compound & symmetry & method & a [Å] \\
\hline
cubic Ta$_3$CoNi$_2$C & Fd-3m & PBE & 11.32 \\